DFT-HSE06 run on an As vacancy near the interface of pseudomorphic In0.5Al0.5As on In0.5Ga0.5As(001), 0.7 Å into the In0.5Ga0.5As from interface 1, at a site bonded to 1 Al + 1 Ga + 2 In (remark: one site in one model; one charge is only metastable; this method missed its lab check) finished: energy of the +1/-1 transition level relative to the valence-band edge of In₀.₅Al₀.₅As = 0.96 eV, EC − Et (+1/-1, In₀.₅Al₀.₅As) = 0.37 eV, energy of the 0/-1 transition level relative to the valence-band edge of In₀.₅Ga₀.₅As = 0.71 eV, EC − Et (0/-1, In₀.₅Ga₀.₅As) = -0.19 eV, energy of the 0/-1 transition level relative to the valence-band edge of In₀.₅Al₀.₅As = 0.93 eV, EC − Et (0/-1, In₀.₅Al₀.₅As) = 0.41 eV